Calculations on HgReCl6 (space group P3112) with r2SCAN+rVV10 yield a stabilisation energy of spiral magnetic order with respect to the lowest-energy collinear order of 4.5 meV per magnetic atom, a modulation period of the spiral spin structure of 10 Å and a magnitude of the spin-spiral wave vector q of 369 ° per nm. Calculations on NiMn2Sb2O10 (space group P42/mnm) with r2SCAN+U yield a bulk modulus B of 219 GPa. With r2SCAN+U, we obtain for Mg11V5O16 (space group Pm) a volume of 9.5 A^3/atom. Calculations on AgInZrTe4 (space group P4122) with r2SCAN+rVV10 yield a formation energy from the elements of -0.56 eV per atom. Calculations on the (0 0 1) facet of MgCN2 (space group Cmcm) with r2SCAN+rVV10 yield an E_vac − E_VBM of 3.25 eV. With r2SCAN, we obtain for the (001) surface of Sc2Nb3Mn9Al (space group C2) a specific surface energy of 1.84 J m⁻². Calculations on NbWO4 (space group P2/c) with r2SCAN+U yield a maximum local magnetic moment of 1.45 μ_B, a spontaneous magnetization of 0.00 T and an energy advantage of parallel spin alignment over the best alternative arrangement of -111 meV per magnetic atom. Calculations on Sc2Co12P7 (space group P-6) with r2SCAN yield a volume of 11.3 A^3/atom. In experiments on CaH2 (Pnma), the cohesive energy is 2.75 eV per atom. In experiments on CaH2 (distorted PbCl2 type, Pnma), the density is 1.9 g/cm³. Calculations on CaH2 (space group P-62m) with r2SCAN yield a ρ_calc of 2.00 g/cm^3 and an E_coh of 2.92 eV per atom. Calculations on YBiIrSe5 (space group C2/m) with r2SCAN+rVV10 yield a ρ_calc of 7.76 g/cm^3, a formation energy ΔE_cp relative to the most competing phases of 133 meV atom⁻¹ and an E_coh of 4.34 eV per atom. Calculations on the (0001) facet of Fe3In2GaO9 (space group P63/mcm) with r2SCAN+U yield an E_vac − E_VBM of 5.69 eV. Calculations on NiFe2SiO6 (space group P21/c) with r2SCAN+U yield a formation energy from the elements of -2.00 eV per atom. With r2SCAN, we obtain for MgFeCuAs2 (space group P3m1) a ρ_calc of 5.50 g/cm^3, a formation energy ΔE_cp relative to the most competing phases of 83 meV atom⁻¹, an E_coh of 3.44 eV per atom and a DOS at the Fermi level of 0.28 per eV per atom. With r2SCAN+rVV10, we obtain for MgSc2TaS6 (space group P-1) a formation energy from the elements of -1.78 eV per atom. With r2SCAN+rVV10, we obtain for Sc15Si20Bi6 (space group P-62m) (no spin) a volume of 20.1 A^3/atom. Calculations on In2AlN2 (space group Pmc21) with r2SCAN yield a formation energy from the elements of -0.65 eV per atom. With r2SCAN+U, we obtain for K4AgCuGeF12 (space group I41md) a bulk modulus B of 32 GPa. With r2SCAN, we obtain for KNbTe2 (space group R-3m) a volume of 30.8 A^3/atom. With HSE06, we obtain for VO2F (space group Cc) a calculated direct gap E_g^dir of 3.32 eV. With r2SCAN+rVV10, we obtain for the (01-14) facet of BaSr3Ag4Bi4 (space group P-3m1) a WF of 3.52 eV. Calculations on the (100) surface of FeSi (space group P21/c) with r2SCAN yield a WF of 4.45 eV. Calculations on Mn2Fe3Co7Ga2 (space group R-3m) with r2SCAN yield a magnetization M of 1.69 μ_B/atom. Calculations on La2PdSiO6 (space group P21/c) with r2SCAN yield a formation energy from the elements of -2.93 eV per atom. Calculations on LuRu (space group Pm-3m) with r2SCAN yield a formation energy from the elements of -0.45 eV per atom.